With r2SCAN, we obtain for Sn at the Ga position (SnGa) in LiIrGa2 (Fm-3m, no. 225) (substituted fraction x = 1/16) an electronic DOS in a window of about ±0.4 eV centered on the Fermi energy of 0.366 states/eV per atom.
Calculations on CoNi3Pd4 (R-3m, no. 166) with PBEsol yield a magnetization M of 0.7 μ_B/atom.
Calculations on a neutral interstitial C atom (C_i) in pyrite-type SiAs2 (Pa-3, no. 205) (24-atom supercell) with PBE yield a maximum host-atom displacement of 0.750 Å.
With PBEsol, we obtain for the Bi2Se3(1 0 0) surface (Pnma, no. 62) (11.7-Å-thick slab) an E_vac − E_CBM of 4.4 eV.
With SevenNet-0 (machine-learned potential), we obtain for Mg2SiGeO6 (R3, no. 146) a formation enthalpy of -2.4 eV/atom.
Calculations on Ag3Zn7 (P3m1) with r²SCAN+D3(BJ) yield an electronic DOS in a window of about ±0.4 eV centered on the Fermi energy of 0.232 states/eV per atom.
Calculations on the Li3AgCl3Br(1 0 0) surface (I4mm, no. 107) (10.3-Å-thick slab) with PBE yield an ionisation energy of 5.9 eV.
With HSE06@PBE, we obtain for a sheet of HfZr3S8 (P-3m1, no. 164) (2-layer) a theoretical minimum vertical band gap of 1.995 eV.
Experimentally, AlN (P63mc) has an ionisation energy of 9.5 eV (air-exposed epitaxial film, unchanged after sputter and anneal, synchrotron ARUPS). Calculations on the 2H-AlN(10-10) surface (8.1-Å-thick slab) with PBE yield an ionisation energy of 5.6 eV.
Calculations on neutral antisite Se on the W sublattice (SeW) (site 2 of 2) in NbW2MoSe8 (Pmm2, no. 25) (24-atom supercell) with PBE+D3(BJ) yield a mean outward NN displacement Δr around the defect of 0.189 Å and a maximum host-atom displacement of 0.491 Å.
With LDA, we obtain for a (11-20) film of ZrWC2 (about 9 Å thick (on the ordered crystal's own axes), with Mo for the outermost W) an electronic DOS in a window of about ±0.2 eV centered on the Fermi energy of 0.589 states/eV per atom.
Calculations on a sheet of Si3H (Br substituted for the outermost H atoms) with HSE06 yield an E_vac − E_CBM of 4.2 eV.
With PBEsol, we obtain for Sc at the Zr position (ScZr) in Hf3Zr2N5 (R-3m, no. 166) (doped with 16.7% scandium) an electronic DOS in a window of about ±0.4 eV centered on the Fermi energy of 0.286 states/eV per atom.
Calculations on the (11-20) surface of ScAlN2 (P3m1) (6.7 Å film) with PBEsol yield an E_vac − E_CBM of 2.2 eV.
Calculations on a (11-20) film of ScB2 (approximately 8 Å thick, with Y on the outermost Sc sites) with r2SCAN yield a work function Φ of 2.9 eV.
With PBE+D3(BJ), we obtain for MoVS2Se2 (P-6m2, no. 187) an electronic DOS in a window of about ±0.4 eV centered on the Fermi energy of 0.397 states/eV per atom, a near-E_F spin polarization of -25.32 % and a highest spin magnetic moment among all atomic sites of 0.637 Bohr magnetons.